DFT results

PBE run on La2YLuO6 (Pm), -3% uniaxial strain along [100] finished: maximum first-shell bond length around lutetium = 2.347 Å, strain averaged over the two transverse directions = 0.809 %